Simulation summary

Calculations on the Ta-Al compound TaAl (No. 123) with G0W0 from r²SCAN yield an inelastic lifetime τ of 2 eV electrons in the G0W0 approximation of 8.8 fs, a G₀W₀ IMFP for 2 eV electrons of 6.1 nm, a G₀W₀ IMFP for 5 eV electrons of 1.7 nm, a hot-hole lifetime at 2 eV (G0W0) of 7.6 fs and a hole λ_inel (2 eV, G₀W₀) of 3.8 nm.
Calculations on HgC4F6 (P-1) with rev-vdW-DF2 yield a magnetic moment per atom of 0.0 μB/atom.
With DFT-r2SCAN, we obtain for BeAl2SiN4 (No. 121) a bulk modulus B of 219 GPa.
With DFT-HSE06, we obtain for ZrSnF6 (P2/c) a calculated minimum direct energy gap of 5.03 eV.